Calculated properties

When diffusion of indium atoms along the Σ9 coincidence-site-lattice symmetric tilt boundary (221)[1-10] in fcc copper is calculated with PBEsol (remark: the same calculation in r2SCAN missed its lab check; may depend on the cell's width), the activation enthalpy of diffusion in the [11-4] direction, including any defect formation enthalpy is 1.32 eV, the activation energy difference relative to bulk diffusion, along the easiest direction is -0.92 eV and the Q_gb,min − Q_bulk + E_seg is -1.40 eV.